First-principles data

Formula & Symmetry & Case & Method & Remark & Result \\
\hline
CdAsP(100) slab & I212121 & - & r2SCAN+rVV10 & - & semilocal ionisation energy 5.16 eV; semilocal electron affinity 4.34 eV \\
YIn24Al7N32 & P1 & (1-11) surface & DFT-r2SCAN & - & surface energy 1.55 J/m2 \\
Y4MgGa12 & Im-3m & - & r2SCAN+rVV10 & - & magnetic moment 0.00 μB/atom \\
Mg2Nb2O7 & C2/m & - & DFT-r2SCAN & - & density 3.88 g/cm³; energy above competing phases 65 meV/atom; cohesive energy 6.22 eV/atom \\
CuFeO3 & P-1 & - & r2SCAN+U+rVV10 & - & density 5.36 g/cm³; energy above competing phases 117 meV/atom \\
Ti3GaN & Cmcm & (001) surface & DFT-r2SCAN & - & surface energy 2.25 J/m2 \\
Li8Ta7MoO24 & Cm & - & DFT-r2SCAN & - & shear modulus 71 GPa; Young's modulus 164 GPa \\
Ag2CuPS4 & I-4 & (001) surface & DFT-r2SCAN & - & surface energy 0.32 J/m2 \\
Ba4Au7(BF4)F28 & P1 & - & DFT-r2SCAN & - & magnetic moment 0.00 μB/atom \\
ErCoSn & Pnma & - & DFT-r2SCAN & - & bulk modulus 80 GPa \\
V4Al5 & C2/m & - & DFT-r2SCAN & - & formation energy -0.28 eV/atom \\
PtPb2 & I4/mcm & compare: mixture & BEEF-vdW & relaxed again to a volume 9% larger than its try's & formation energy in BEEF-vdW -0.135 eV per atom; spread of the formation energy over BEEF-vdW's ensemble 0.054 eV per atom; spread of the energy above the mixture of its competing phases 28 meV per atom; share of the ensemble in which it lies below the mixture of its competing phases 30 % \\